Simulation summary

amorphous 1:3:6 indium-gallium-zinc oxide, O vacancy holding one H (charge 0; as H on metal; the missing O was bonded to 2 Ga and 1 Zn; nearest metals Ga at 1.7 Å, Zn at 2.0 Å, Ga at 2.3 Å, Zn at 3.2 Å and Ga at 3.3 Å)
functional: LAK on r²SCAN geometries
remark: not checked against measurements; a learned potential made the glass; this form is never the stable one in HSE06
RMS field spread σ$_{B}$ of the whole In, Ga and H EPR hyperfine pattern about its center of gravity: 26.7 mT
standard deviation of the full EPR spectrum due to In, Ga and H hyperfine splittings excluding the largest-contributing nucleus: 9.1 mT
spin participation ratio (as a fraction of a cell of about 150 atoms): 0.051

α-cristobalite SiO2(101) with 4.9 single silanols per nm², reaction O-Mn(C5H5)* + N2H4 → O-Mn(NHNH2)* + CpH (co-reactant's ligand exchange; following O-H* + MnCp2 → O-Mn(C5H5)* + CpH; the grafted Mn is bonded to one O and one OH of the surface), 1.63 nm² cell
functional: HSE06-D3(BJ)//r²SCAN+rVV10
remark: not checked against measurements; the reference surface isn't in its lowest form
E$_{ads}$ before reaction (negative = bound): -1.04 eV
reaction energy from separated reactants to separated products, best site found: 1.00 eV

vapor-phase exchange reaction of IrCl(CO)$_{3}$ with SiH$_{3}$N(CH$_{3}$)$_{2}$ yielding Ir(N(CH$_{3}$)$_{2}$)(CO)$_{3}$ and SiH$_{3}$Cl
functional: ωB97M-V//ωB97X-D3(BJ)
remark: not checked against measurements
heat of reaction ΔH at 298 K: 61.5 kJ mol⁻¹
reaction free energy ΔG at 100 °C and 1 bar: 69.7 kJ mol⁻¹
reaction free energy ΔG at 200 °C and 1 bar: 72.0 kJ mol⁻¹
reaction free energy ΔG at 300 °C and 1 bar: 74.4 kJ mol⁻¹
reaction free energy ΔG at 400 °C and 1 bar: 76.8 kJ mol⁻¹

ZnTe [F-43m], in tension along [100], other stresses relaxed
functional: r2SCAN
remark: past the first instability in r2SCAN
volume change at 45% tensile strain: 21.7 %
volume change at 47.5% tensile strain: 20.8 %

[La(NO$_{3}$)(OH)(H$_{2}$O)$_{6}$]+ in water, dodecahedral, singlet, ligand bound by 1 O; ligand, in any protonation state: nitrate
functional: B3LYP-D4/C-PCM with 12 explicit outer waters
mean lanthanum–ligand oxygen bond length: 2.740 Å
average La–OH bond length: 2.458 Å
average La–OH₂ bond length: 2.642 Å
number of hydrogen bonds donated to outer-sphere water molecules: 13
number of hydrogen bonds donated to the solute by outer-shell water molecules: 6

zinc-blende GaAs [F-43m], Si on As's site next to a vacancy of As, charge -1, spin 1/2, about C1 symmetry, nucleus: Ga with 3 As at 2.50 to 2.62 Å and 1 Ga at 2.90 Å, 3.58 Å from the atom with the most spin
functional: HSE06
remark: this charge is never the stable one; rough, as it's sensitive to the k-mesh; the isotropic part lacks core polarization
⁶⁹Ga A-tensor eigenvalue of least magnitude: 219 MHz
intermediate-magnitude principal value of the ⁶⁹Ga hyperfine tensor: 226 MHz
gallium-69 hyperfine parameter along the principal axis of strongest coupling: 246 MHz

ferroelectric Pca2_1 Hf$_{0.5}$Zr$_{0.5}$O$_{2}$(001) film sandwiched between O-terminated IrO$_{2}$(100) electrodes under short-circuit conditions, 8 cation planes thick, ordered alloy, rutile IrO2 strained to fit the film, abrupt single-domain model, polarization counted from cubic fluorite, with 1/2 N added for each outermost cation at its top interface, polarized away from the top interface
functional: LDA on r²SCAN+rVV10 geometries
remark: the same calculation in HSE06 missed its lab check; an electrode reconstructed
electron barrier Φ$_{e}$ at the interface with negative bound polarization charge: 2.47 eV
electron Schottky barrier height with polarization pointing toward the interface: 1.19 eV
p-type Schottky barrier with polarisation pointing away from the interface: 1.47 eV
p-type Schottky barrier with polarisation pointing towards the interface: 2.75 eV

amorphous Si$_{40}$O$_{70}$ cell representing SiOₓ at x = 1.75, reaction Si-O + H2 → Si-H + H-O of one molecule with one Si-O bond, product of attack on a representative 1.61 Å Si–O bond, attacked Si initially coordinated by 4 O, leaving O by 2 Si at 123° to that bond
functional: r²SCAN+rVV10
remark: the glass is a bond-switching model
partial charge of the attacked silicon from Bader analysis: 3.14 e
partial charge (Bader) on the leaving O: -1.46 e
net Bader charge on the reacting molecule's attacking H: -0.67 e
transferred-H Bader charge: 0.65 e

phosphorus-doped 2H-WSe$_{2}$ (P63/mmc) at a doping level of 6.7×10²⁰ atoms/cm³ (2.08% Se-site substitution), layered crystal in bulk form, neutral dopant superlattice, r2SCAN+rVV10 cell parameters of the undoped host, SOC excluded
functional: TASK on r²SCAN+rVV10 geometries
remark: not checked against measurements; the sampled k-points may miss some valleys
Fermi level position below the valence band maximum: 0.292 eV
Fermi level position below the conduction band minimum: 1.588 eV

Mn adatom on Cu(110)
functional: transition-state theory on PBEsol with r²SCAN+rVV10's prefactor
remark: the same calculation in r2SCAN+rVV10 missed its lab check on barriers; only a scale, as the barrier is under 3 kT
single-path hopping rate in the most favorable direction at 400 °C: 1.1e+11 s⁻¹

amorphous Ga-Zn-O with Ga:Zn = 2:1, Zn atom (neighbours O at 1.95, 1.99 and 2.01 Å; H at 1.76 Å; nearest metal Ga at 3.00 Å; 1.76 Å from the defect) at an O vacancy holding one H (charge 0; as H on metal; the missing O was bonded to 2 Ga and 1 Zn; nearest metals Ga at 1.8 Å, Zn at 2.0 Å, Ga at 2.4 Å, Ga at 2.6 Å and Zn at 3.2 Å)
functional: HSE06 on r²SCAN geometries
remark: a learned potential made the glass; it may ionize in a larger cell; this form is never the stable one in HSE06
atomic s spin population ρ$_{s}$ in the PAW sphere: 0.015 electrons
l = 1 projected spin population in the atom's PAW augmentation sphere: 0.018 electrons
spin-up minus spin-down d occupation in the atom's PAW sphere: 0.005 electrons

intralayer Cu interstitial in free-standing monolayer 1T-PtSe$_{2}$
functional: r²SCAN+rVV10
remark: the same atoms are lower as another defect; such values missed their lab check
(+/0) level relative to the valence band maximum: 0.11 eV
(+/0) level's depth below the conduction band minimum: 1.46 eV
ε(+1/0) − E$_{vac}$: -5.84 eV
(0/-) level relative to the valence band maximum: 1.01 eV
(0/-) level's depth below the conduction band minimum: 0.57 eV
ε(0/-1) − E$_{vac}$: -4.94 eV

a Si vacancy near the interface of HfO2/SiO2 on Si(110), 4.4 Å into the Si from interface 1, the upper (110) face of Si against SiO2, at a site bonded to 4 Si
functional: TASK
remark: one site in one model; one charge is only metastable; a nearby site is lower; a lower state of another sort isn't counted; the same calculation in HSE06 missed its lab check
trap energy E$_{T}$ − E$_{V}$ for the +2/+1 transition, referenced to the Si valence band: -0.45 eV
trap energy E$_{T}$ − E$_{V}$ for the +1/0 transition, referenced to the Si valence band: -0.16 eV

Si(100)-(2×1), with one H on each dimer atom, band of the Ru-C stretch of CH bonded to two C and Ru (mixed with the skeletal bend at CH bonded to two C and Ru; one mode per cell) at the reacting site after the step Si-H* + Ru(EtCp)(dmpd) → Si-Ru(EtCp)* + Hdmpd (dmpd = 2,4-dimethylpentadienyl), 1.2 nm² cell
functional: r²SCAN+rVV10
remark: the product may have lower forms
harmonic vibrational wavenumber ν̃: 422 cm-1
harmonic band position after H → D exchange: 392 cm-1

reaction CH2C(CH2)NC* → CH2CCH2* + CN* on Ni-terminated δ-Ni2Si(100) (axes b < a < c) precovered with 8.6 SiCl per nm², cell cross-section 1.05 nm^2
functional: optB88-vdW//rev-vdW-DF2
remark: the same calculation in rev-vdW-DF2 missed its lab check on clean surfaces' barriers; the layer has a lower arrangement that the search missed; the layer rearranges into a higher form than its reference, and a lower one may exist
intrinsic activation energy of the surface step, from the adsorbed reactant: 1.54 eV

bixbyite indium sesquioxide [Ia$\bar{3}$], point defect Br$_{O}$, charge +2, spin 1/2, about C1 symmetry, nucleus: Br with 1 O at 2.36 Å and 4 In at 2.48 to 2.97 Å, part of the defect, 2.36 Å from the atom with the most spin
functional: HSE06
remark: the isotropic part lacks core polarization
A$_{iso}$(⁷⁹Br): 407 MHz
anisotropic ⁷⁹Br hyperfine constant b (A∥ = a + 2b): 210 MHz